DFT-r2SCAN predicts that tetragonal Ta$_{2}$NbRu (space group P4/mmm) has a R at λ = 450 nm of 53 %, a R at λ = 550 nm of 56 %, a R at λ = 633 nm of 59 % and a R at λ = 650 nm of 59 %.

DFT-r2SCAN gives tetragonal Ti$_{2}$RhIn (space group P4/mmm) a R at λ = 450 nm of 53 %, a R at λ = 550 nm of 52 %, a R at λ = 633 nm of 55 % and a R at λ = 650 nm of 56 %.